crystal, symmetry, system, theory, remark, result
monoclinic HfO2, -, "F_O-Sn_Hf complex, charge 0, spin 1/2, on the O site with 3 Hf at a mean 2.08 Å, about C1 symmetry, nucleus: O with 2 Hf at 2.04 to 2.06 Å and 1 Sn at 2.15 Å, 2.15 Å from the atom with the most spin", PBEsol on HSE06 geometries, this charge is never the stable one, ¹⁷O isotropic hyperfine coupling constant -30.1 MHz; ¹⁷O anisotropic HFCC A_aniso (A∥ = A_iso + 2A_aniso) -8.59 MHz; ¹⁷O quadrupole coupling constant 1.21 MHz; spin-up minus spin-down electron count in the atom's Voronoi cell 0.059 electrons
the reaction BOC(CH3)(CHC(CH3)(O))* → acac* + B* on Mo(111), -, acac: acetylacetonate, harmonic transition-state theory on RPBE//rev-vdW-DF2, -, "log10 of the rate constant of the forward reaction in s⁻¹ at 200 °C 4.8; log10 of the rate constant of the forward reaction in s⁻¹ at 300 °C 6.2; log10 of the rate constant of the forward reaction in s⁻¹ at 400 °C 7.2; log₁₀(k_−1/s⁻¹), reverse step, per site with θ = 1 for each reacting adsorbate, T = 300 °C 4.3"
rutile SnO2, -, "Sc_Sn defect, charge 0, spin 1/2, about Cs symmetry, nucleus: Sn with 6 O at 2.01 to 2.18 Å, 2.18 Å from the atom with the most spin", HSE06, the isotropic part lacks core polarization, A(¹¹⁹Sn) principal value (smallest in magnitude) 92.0 MHz; ¹¹⁹Sn HFC tensor principal value (second largest in magnitude) 98.0 MHz; largest-magnitude ¹¹⁹Sn A-tensor principal component 112 MHz
additional O atom in a-W64B20N16, -, "strongest binding site per cell, averaged across cells", r2SCAN, "a most stable site has a host atom moved to another place, and a lower one may have been missed; a learned potential made the glass", distance from O to the nearest host atom 2.06 Å; N_c of O 4.3
attack by two HF(aq) on the SiN_x model cluster Si(NHSiH3)F2-NHSiH3 with rupture of the Si–N bond, -, "associative mechanism, not the lowest pathway located, 3 additional explicit waters, preformed etchant complex at 1 mol/L", LC-ωPBE-D3(BJ)/SMD//B3LYP-D4, "this method missed its lab check; rough, as a constrained structure stands in for a saddle; ωB97M-V's Si-N barriers are far below those from measured etch rates", largest free energy barrier at 25 °C measured from the reactants or any preceding minimum 51.7 kJ mol⁻¹
gas-phase ligand exchange MoCp2Cl2 + SiH3N(CH3)2 → Mo(N(CH3)2)Cp2Cl + SiH3Cl, -, -, transition-state theory with Eckart tunneling on ωB97M-V//ωB97X-D3(BJ), "not checked against measurements; part of the path wasn't followed, so the barrier may be higher", common logarithm of the high-pressure limiting rate coefficient in cm³ molecule⁻¹ s⁻¹ at 100 °C -36.7; common logarithm of the high-pressure limiting rate coefficient in cm³ molecule⁻¹ s⁻¹ at 200 °C -32.6; common logarithm of the high-pressure limiting rate coefficient in cm³ molecule⁻¹ s⁻¹ at 300 °C -29.8; common logarithm of the high-pressure limiting rate coefficient in cm³ molecule⁻¹ s⁻¹ at 400 °C -27.9
W, "Im-3m, No. 229", "ordered V-for-W substitution (1 per 16 W sites), W15V cell in Pm-3m, no net charge, uniaxial-stress tension in [100], other stress components zero", PBEsol, not checked against measurements; earlier instabilities weren't tested, "theoretical tensile strength, taken at the first true-stress peak 30.4 GPa; engineering strain at the peak of the tensile stress–strain curve 15 %"
reaction of adsorbed cyclo[CCH(O)CH2CH2CCHCH2CH2] with adsorbed O to adsorbed cyclo[CCH(O)CH2CH2CCHCHCH2] and OH on Rh(100), -, -, harmonic transition-state theory on optB88-vdW//rev-vdW-DF2, "the same calculation in rev-vdW-DF2 missed its lab check on barriers; a lower path, on which other bonds change too, may exist", "lg(k_f/s⁻¹) at 200 °C, site-normalised, unit coverages -0.7; lg(k_f/s⁻¹) at 300 °C, site-normalised, unit coverages 1.7; lg(k_f/s⁻¹) at 400 °C, site-normalised, unit coverages 3.4; log₁₀(k_−1/s⁻¹), reverse step, per site with θ = 1 for each reacting adsorbate, T = 300 °C -3.0"
"TiO2:Lu,F (rutile, 1 Lu_Ti + 1 F_O in 16 f.u.)", -, "lowest-energy configuration found, relaxed to zero stress, space group Cm", r²SCAN+rVV10, not checked against measurements; the rutile cell can't hold a distortion that may lower it, mean bond distance around Ti 1.953 Å; shortest Ti bond length 1.799 Å; Ti effective coordination number 5.9; largest Ti displacement magnitude u_max from ideal positions 0.22 Å; mean bond distance around Lu 2.121 Å; shortest Lu bond length 2.106 Å
dissociation of adsorbed CH3NC into adsorbed CH2NC and H on the Al/Ru-terminated RuAl(110) surface, -, -, harmonic transition-state theory on rev-vdW-DF2, this method missed its lab check on barriers, "log10 of the rate constant of the forward reaction in s⁻¹ at 200 °C 3.8; log10 of the rate constant of the forward reaction in s⁻¹ at 300 °C 5.2; log10 of the rate constant of the forward reaction in s⁻¹ at 400 °C 6.2; log₁₀(k_−1/s⁻¹), reverse step, per site with θ = 1 for each reacting adsorbate, T = 300 °C 6.6"
additional He atom in a-W2N, -, "in one cell, at the most stable site, with nearby atoms N 2.14, N 2.26, N 2.38, N 2.45, W 2.57, W 2.82, W 2.85, W 2.86, W 2.95, W 3.23, W 3.23, W 3.27 Å away, without zero-point energy", r2SCAN, not checked against measurements; a cell of the glass isn't fully settled; a learned potential made the glass, "solution energy at the most stable site per atom, from He gas 0.92 eV"
"SiMe2(NMe2)2 adsorbed on hydroxylated wurtzite ZnO(0001), with 5.6 bridging OH per nm²", -, "coverage 0.92 × 10¹⁴ cm⁻², molecular state", RPBE-D3//r²SCAN+rVV10, not checked against measurements; the slab has an unscreened polarization field; a bond of the surface opens, E_ad (negative values indicate attraction to the surface) -1.62 eV
wurtzite AlN, P63mc, "Hf on Al's site next to S on N's site, charge 0, spin 1, about C3v symmetry, nucleus: Al with 4 N at 1.89 to 1.93 Å, 4.39 Å from the atom with the most spin", HSE06, the isotropic part lacks core polarization, isotropic hyperfine parameter a for ²⁷Al -2.08 MHz; ²⁷Al anisotropic hyperfine constant b (A∥ = a + 2b) -0.12 MHz
clean monoclinic ZrO2(001), -, "ordered monolayer of the sulfonic acid C10H5F17O3S (R-SO3H → RSO3* + H*, R = 1H,1H,2H,2H-perfluorodecyl, H* on a surface anion), molecular coverage 2.48 nm⁻², 2 per periodic cell", BEEF-vdW on rev-vdW-DF2 geometries, this kind of calculation missed its lab check; such changes were mostly too negative; the surface may rebuild to a lower form; includes a rearrangement of the surface, "ΔWF upon coating (vacuum-level offset, band bending not included) -0.15 eV"
InN (P63mc) with Ge on 6.25% of the In sites (2.0×10²¹ cm⁻³), -, "periodic array of neutral dopants, at the undoped r2SCAN lattice, no spin-orbit coupling", LAK on r²SCAN geometries, not checked against measurements, "VBM energy of the doped crystal relative to the pristine VBM, after alignment at the host cores -0.035 eV; band-unfolding weight of the VBM state 84 %; Ge contribution to the valence band maximum 0.2 %; conduction-band shift ΔE_c relative to the undoped crystal, aligned at the host cores -0.216 eV; unfolded spectral weight of the conduction band minimum 95 %; CBM weight on Ge 4.4 %"
"initially bare α-Al2O3(0001), after replacing 5.1 O per nm² by S", -, surface area of 1.37 nm² per cell, RPBE//r²SCAN+rVV10, "a rebuilt layer, which a real surface needn't reach", "vacuum-level shift ΔE_vac from the unmodified surface, with the slab-interior potential as reference 2.21 eV"
ordered Hf0.5Zr0.5O2, "Pc, No. 7", "Sc_Hf-W_Hf complex, polar orthorhombic phase, alternating Hf/Zr (001) layers, charge state +1", r2SCAN, "such values missed their lab check, which had only other elements", "defect-induced change in the 3d binding energy of one zirconium atom 3.0 Å from the center of the defect (initial-state model, relative to the perfect crystal) 0.27 eV"
amorphous InGaO_x (In/Ga = 2/1), -, "O atom (neighbours Ga at 1.98 Å (which has 5 O), In at 2.14 Å (5 O), In at 2.18 Å (6 O), In at 2.27 Å (6 O)), pristine, quenched model 8", r²SCAN ΔSCF, not checked against measurements; a learned potential made the glass, O 1s core-level binding energy shift relative to the O average in the defect-free film -0.18 eV
rock-salt TaC, -, Rh_Ta defect, RPBE, not checked against measurements, "diagonal component of the isotropic elastic dipole tensor, P_11 = P_22 = P_33 (positive for lattice expansion) -1.2 eV"
hexagonal La2O3, P-3m1, "F on O's site next to Ge on La's site, charge -1, spin 1/2, on the O site with 4 La at a mean 2.39 Å, about C1 symmetry, nucleus: F with 3 La at 2.45 to 2.50 Å and 2 O at 2.79 to 2.80 Å, part of the defect, 3.21 Å from the atom with the most spin", r²SCAN on HSE06 geometries, this charge is never the stable one; in a test radical the isotropic part was over 25% off the all-electron value, isotropic ¹⁹F hyperfine coupling constant 13.2 MHz; ¹⁹F dipolar hyperfine coupling T (A∥ = A_iso + 2T) 4.02 MHz
C, "Fd-3m, No. 227", "C_i-H_i complex, spin magnetic moments of 0 and 1 μB in charge states +1 and 0, respectively", HSE06, such values missed their lab check, PL band width W(0 K) for electron capture by the +1 state 0.24 eV; emission linewidth at 0 K for hole capture by the 0 charge state 0.23 eV
Zn(C2H5) on Pt(111), -, -, rev-vdW-DF2, -, nearest-neighbour Zn_ads–Pt_surf distance 2.58 Å; intra-adsorbate Zn–C bond length 1.97 Å; intra-adsorbate C–H bond length 1.10 Å; intra-adsorbate C–C bond length 1.52 Å
zinc-blende GaAs, -, "O_As-Si_Ga complex, charge -1, spin 1/2, about Cs symmetry, nucleus: As with 4 Ga at 2.43 to 2.55 Å, 2.55 Å from the atom with the most spin, mean of 2 alike", r²SCAN on HSE06 geometries, this charge is never the stable one; the isotropic part lacks core polarization; in a test radical the isotropic part was over 25% off the all-electron value, Fermi contact hyperfine constant of ⁷⁵As 71.6 MHz; ⁷⁵As anisotropic hyperfine constant b (A∥ = a + 2b) 6.97 MHz
outward diffusion of N at the Al/Ni-terminated NiAl(110) surface, -, "the most weakly bound atom of an adsorbed layer of 10.0 N atoms/nm² (7 per cell), with the others left on the surface, from its most stable site 2.15 to 4.3 Å deep to that up to 2.15 Å deep", RPBE + harmonic transition-state theory on rescaled rev-vdW-DF2 geometries and vibrations, "not checked against measurements; the layer reconstructs the surface, and other reconstructions may be lower", log10 k (k in s⁻¹) at 200 °C 12.4; log10 k (k in s⁻¹) at 300 °C 12.5; log10 k (k in s⁻¹) at 400 °C 12.6